Formula  Space group  Case  Method  Remark  Aluminum-27 A-tensor principal value closest to zero [MHz]  Intermediate-magnitude principal value of the ²⁷Al hyperfine tensor [MHz]  Largest-magnitude principal value of the ²⁷Al hyperfine tensor [MHz]
α-Al2O3  R-3c  Sb on Al's site, charge +1, spin 1/2, about C3 symmetry, nucleus: Al with 6 O at 1.84 to 1.98 Å, 3.25 Å from the atom with the most spin, mean of 3 alike  hybrid DFT (HSE06)  this charge is never the stable one; the isotropic part lacks core polarization  -2.36  -3.39  -4.16